Calculated properties

| Compound | Symmetry | Method | Result |
|---|---|---|---|
| Na3PaHf2Te6 | P-1 | r²SCAN+rVV10 | average partial charge on sodium by Bader partitioning 0.85 e; average partial charge on protactinium by Bader partitioning 1.74 e; average partial charge on hafnium by Bader partitioning 1.63 e; average partial charge on tellurium by Bader partitioning -1.26 e |
| trigonal Np₂O₂S | P3̄m1, no. 164 | r²SCAN | average partial charge on neptunium by Bader partitioning 2.04 e; average partial charge on oxygen by Bader partitioning -1.36 e; average partial charge on sulfur by Bader partitioning -1.36 e |
| mascagnite (diammonium sulfate) | - | r²SCAN+rVV10 | average partial charge on nitrogen by Bader partitioning -1.18 e; average partial charge on hydrogen by Bader partitioning 0.51 e; average partial charge on sulfur by Bader partitioning 4.05 e; average partial charge on oxygen by Bader partitioning -1.43 e |
| tetragonal Co₃RhIr₁₂ | P4/mmm, no. 123 | r²SCAN | average partial charge on cobalt by Bader partitioning 0.63 e; average partial charge on rhodium by Bader partitioning 0.18 e; average partial charge on iridium by Bader partitioning -0.17 e |
| monoclinic Nb₃Mn₈Al | Cm, no. 8 | r²SCAN | average partial charge on niobium by Bader partitioning 0.65 e; average partial charge on manganese by Bader partitioning -0.33 e; average partial charge on aluminum by Bader partitioning 0.66 e |
| monoclinic CuPtTe₄ | P2/m, no. 10 | r²SCAN+rVV10 | average partial charge on copper by Bader partitioning 0.21 e; average partial charge on platinum by Bader partitioning -0.44 e; average partial charge on tellurium by Bader partitioning 0.06 e |
| monoclinic YIn₂SnSe₄ | P2/m, no. 10 | r²SCAN+rVV10 | average partial charge on yttrium by Bader partitioning 1.92 e; average partial charge on indium by Bader partitioning 0.76 e; average partial charge on tin by Bader partitioning 0.90 e; average partial charge on selenium by Bader partitioning -1.09 e |
| triclinic ordered Pd₈Sb₀.₅P₂.₅ | P1̄, no. 2 | r²SCAN | average partial charge on palladium by Bader partitioning -0.05 e; average partial charge on antimony by Bader partitioning 0.58 e; average partial charge on phosphorus by Bader partitioning 0.04 e |
| C4H5N3 | C2/c | r²SCAN+rVV10 | average partial charge on carbon by Bader partitioning 0.71 e; average partial charge on hydrogen by Bader partitioning 0.23 e; average partial charge on nitrogen by Bader partitioning -1.33 e |
| triclinic Na₂TlNbBr₈ | P1̄, no. 2 | r²SCAN+rVV10 | average partial charge on sodium by Bader partitioning 0.89 e; average partial charge on thallium by Bader partitioning 0.71 e; average partial charge on niobium by Bader partitioning 2.14 e; average partial charge on bromine by Bader partitioning -0.58 e |
| tetragonal Ba₂Pd₃AgIn₄ | P4̄m2, no. 115 | r²SCAN | average partial charge on barium by Bader partitioning 1.28 e; average partial charge on palladium by Bader partitioning -0.94 e; average partial charge on silver by Bader partitioning -0.54 e; average partial charge on indium by Bader partitioning 0.19 e |
| monoclinic W₂O₂Te₃Se₄Cl₈ | Cc, no. 9 | r²SCAN+U+rVV10 | average partial charge on tungsten by Bader partitioning 2.56 e; average partial charge on oxygen by Bader partitioning -1.05 e; average partial charge on tellurium by Bader partitioning 0.80 e; average partial charge on selenium by Bader partitioning -0.23 e; average partial charge on chlorine by Bader partitioning -0.56 e |
| Mg4Rh5Zn | P4/mmm | r²SCAN | average partial charge on magnesium by Bader partitioning 1.59 e; average partial charge on rhodium by Bader partitioning -1.35 e; average partial charge on zinc by Bader partitioning 0.41 e |
| tetragonal Sc₂Rh₅ZnB₂ | P4/mbm, no. 127 | r²SCAN | average partial charge on scandium by Bader partitioning 1.64 e; average partial charge on rhodium by Bader partitioning -0.67 e; average partial charge on zinc by Bader partitioning 0.27 e; average partial charge on boron by Bader partitioning -0.10 e |
| rhombohedral K₂TlLaI₆ | R3, no. 146 | r²SCAN+rVV10 | average partial charge on potassium by Bader partitioning 0.84 e; average partial charge on thallium by Bader partitioning 0.62 e; average partial charge on lanthanum by Bader partitioning 1.90 e; average partial charge on iodine by Bader partitioning -0.70 e |
| monoclinic Sr₂AcPaO₆ | P2₁/c, no. 14 | r²SCAN | average partial charge on strontium by Bader partitioning 1.60 e; average partial charge on actinium by Bader partitioning 2.24 e; average partial charge on protactinium by Bader partitioning 2.90 e; average partial charge on oxygen by Bader partitioning -1.39 e |